First-principles data

With PBEsol, we obtain for Cs2F3O3RbW [R3, #146] a polycrystalline shear modulus in the Voigt-Reuss-Hill approximation of 14.53 GPa, an E_VRH of 38.22 GPa, a c11 of 53.35 GPa, a c12 of 22.85 GPa, a c13 of 27.82 GPa and a c33 of 46.64 GPa.